Simulation summary

bare a-InGaZnO4, N atom (bonded to 3 H, and to Zn of the surface; donating an H bond to O) of intact adsorbed NH3, at a coverage of 0.86/nm² by HSE06 ΔSCF on r2SCAN+rVV10 geometries (remark: its lab check passed, but had no case like this; one small patch, and a learned potential made the glass) -> N 1s binding energy (referenced to the vacuum level of the adsorbate-free surface, calibrated to one measured line) 406.75 eV
amorphous indium gallium zinc oxide with an atomic ratio of In:Ga:Zn = 3:1:2, In atom (bonded to 6 O; 3.94 Å from the defect) at an O vacancy (charge +2; the missing O was bonded to 1 In and 2 Zn; nearest metals Zn at 2.2 Å, In at 2.6 Å, Zn at 2.9 Å, Zn at 3.2 Å and In at 3.2 Å) by r2SCAN meta-GGA (remark: not checked against measurements; a learned potential made the glass; without the cell's charged background, about 0.2 eV higher per unit of positive charge; with the core hole its sign may differ) -> In 1s BE shift (initial state only) vs. mean In BE of the defect-free film -0.61 eV, In 1s BE shift (initial state only, same atom, defective minus pristine) -0.26 eV
H-terminated Si(110) (one H per surface Si atom), etch step (*Si)(*SiH)2SiH + HBr(g) → (*Si)(*SiH)2SiBr + H2(g) (HBr replacing H), 1.25 nm² surface cell by transition-state theory on HSE06-D3(BJ)//r2SCAN+rVV10 (remark: r2SCAN+rVV10 missed its lab check on barriers) -> log10 of the elementary-step rate per free surface site in s⁻¹ from the gas at p = 1 Torr and T = 25 °C -15.2, log10 of the elementary-step rate per free surface site in s⁻¹ from the gas at p = 1 Torr and T = 250 °C -7.2, log10 of the elementary-step rate per free surface site in s⁻¹ from the gas at p = 1 Torr and T = 600 °C -2.9, log10(k/s⁻¹) for barrier crossing from the adsorbed state at 25 °C -8.5, log10(k/s⁻¹) for barrier crossing from the adsorbed state at 250 °C 0.5
gas-phase dissociative electron attachment e⁻ + YMe2(OH) → YMe2⁻ + OH by r2SCAN-D4//ωB97X-D3(BJ) (remark: not checked against measurements) -> thermodynamic threshold (T = 0 K) 4.52 eV